Simulation summary

TaAsO4 in P21/c, #14; DD-r²SCANH with spin-orbit coupling; offset of the lowest direct gap above the band gap computed with DD-r²SCANH: 0.20 eV
IrSiTe in C2/c, #15; DD-r²SCANH with spin-orbit coupling; offset of the lowest direct gap above the band gap computed with DD-r²SCANH: 0.13 eV
Sr3CuAsTe2 in P63/mmc, #194; DD-r²SCANH with spin-orbit coupling; offset of the lowest direct gap above the band gap computed with DD-r²SCANH: 0.02 eV
Al2Te3 in Cmc21; DD-r²SCANH with spin-orbit coupling; offset of the lowest direct gap above the band gap computed with DD-r²SCANH: 0.32 eV
CdAl2SnAs4 in I-4, #82; DD-r²SCANH with spin-orbit coupling; offset of the lowest direct gap above the band gap computed with DD-r²SCANH: 0.00 eV
CuMgInTe3 in Cm, #8; DD-r²SCANH with spin-orbit coupling; offset of the lowest direct gap above the band gap computed with DD-r²SCANH: 0.00 eV
Cs3SbO4 in Pmmn; DD-r²SCANH with spin-orbit coupling; offset of the lowest direct gap above the band gap computed with DD-r²SCANH: 0.00 eV
pyrite-type ZnS2; DD-r²SCANH with spin-orbit coupling; offset of the lowest direct gap above the band gap computed with DD-r²SCANH: 0.25 eV
Se3O4 in P3121, #152; DD-r²SCANH with spin-orbit coupling; offset of the lowest direct gap above the band gap computed with DD-r²SCANH: 0.08 eV
LiAlC in R-3m; DD-r²SCANH; offset of the lowest direct gap above the band gap computed with DD-r²SCANH: 0.90 eV
ZnBeTe2 in P-4m2, #115; DD-r²SCANH with spin-orbit coupling; offset of the lowest direct gap above the band gap computed with DD-r²SCANH: 0.34 eV
Ag2CuPSe4 in I-4, #82; DD-r²SCANH with spin-orbit coupling; offset of the lowest direct gap above the band gap computed with DD-r²SCANH: 0.00 eV
β-TaON in P21/c, #14; DD-r²SCANH with spin-orbit coupling; offset of the lowest direct gap above the band gap computed with DD-r²SCANH: 0.22 eV
Rb2Ti2O5 in C2/m, #12; DD-r²SCANH with spin-orbit coupling; offset of the lowest direct gap above the band gap computed with DD-r²SCANH: 0.00 eV
Cd3Zn7Al4Se15 in P1, #1; DD-r²SCANH with spin-orbit coupling; offset of the lowest direct gap above the band gap computed with DD-r²SCANH: 0.16 eV
Zr8ON10 in R-3m, #166; DD-r²SCANH with spin-orbit coupling; offset of the lowest direct gap above the band gap computed with DD-r²SCANH: 0.02 eV
MgB16N16 in P3m1, #156; DD-r²SCANH; offset of the lowest direct gap above the band gap computed with DD-r²SCANH: 1.72 eV
Sr2Nb6OF16 in I4/m, #87; DD-r²SCANH with spin-orbit coupling; offset of the lowest direct gap above the band gap computed with DD-r²SCANH: 0.00 eV
olivine-type Ca2SiS4; DD-r²SCANH; offset of the lowest direct gap above the band gap computed with DD-r²SCANH: 0.00 eV
Zn2GaSbN4 in Pc, #7; DD-r²SCANH with spin-orbit coupling; offset of the lowest direct gap above the band gap computed with DD-r²SCANH: 0.00 eV
Hg2CdZnS4 in P-4, #81; DD-r²SCANH with spin-orbit coupling; offset of the lowest direct gap above the band gap computed with DD-r²SCANH: 0.00 eV
B4ON3F in Pnma, #62; DD-r²SCANH; offset of the lowest direct gap above the band gap computed with DD-r²SCANH: 0.23 eV
SrCuN in Pnma, #62; DD-r²SCANH with spin-orbit coupling; offset of the lowest direct gap above the band gap computed with DD-r²SCANH: 0.00 eV
MgO; DD-r²SCANH; offset of the lowest direct gap above the band gap computed with DD-r²SCANH: 0.00 eV
La2W3O12 in C2/c, #15; DD-r²SCANH with spin-orbit coupling; offset of the lowest direct gap above the band gap computed with DD-r²SCANH: 0.08 eV
Sr2NCl in R-3m, #166; DD-r²SCANH with spin-orbit coupling; offset of the lowest direct gap above the band gap computed with DD-r²SCANH: 0.00 eV
BiRhWO6 in P3, #143; DD-r²SCANH with spin-orbit coupling; offset of the lowest direct gap above the band gap computed with DD-r²SCANH: 0.29 eV
LiTaTeO6 in P42nm, #102; DD-r²SCANH with spin-orbit coupling; offset of the lowest direct gap above the band gap computed with DD-r²SCANH: 0.21 eV
HgZnGa3As3Se2 in P1, #1; DD-r²SCANH with spin-orbit coupling; offset of the lowest direct gap above the band gap computed with DD-r²SCANH: 0.00 eV
La3TaS7 in P63, #173; DD-r²SCANH with spin-orbit coupling; offset of the lowest direct gap above the band gap computed with DD-r²SCANH: 0.00 eV
t-LaVO4; DD-r²SCANH with spin-orbit coupling; offset of the lowest direct gap above the band gap computed with DD-r²SCANH: 0.04 eV
Ca3(PO4)2 in R-3; DD-r²SCANH; offset of the lowest direct gap above the band gap computed with DD-r²SCANH: 0.05 eV